{"compound": "SrAgO2", "space_group": "P4/mmm", "method": "PBEsol", "remark": "doubtful: it relaxed to a cell whose proportions differ from the given one's by over 8%", "Debye temperature from elastic constants [K]": 386.1}
{"compound": "In4Ga3As3Sb4", "space_group": "P1", "system": "Zn replacing In (Zn_In) (site 1 of 4), 1-in-8 replacement", "method": "LDA", "computed energy separation between the highest filled and lowest empty states [eV]": 0.000}
{"compound": "Zr2RuZn", "space_group": "P4/mmm", "system": "Ir replacing Ru (Ir_Ru), 1-in-8 replacement", "method": "PBEsol", "electronic density of states near the Fermi level (within about 0.4 eV) [states/eV per atom]": 0.616}
{"compound": "MgLaAg2", "space_group": "P63/mmc", "method": "WC", "remark": "doubtful: it includes the strain energy of another functional's geometry", "formation energy per atom [eV/atom]": -0.27}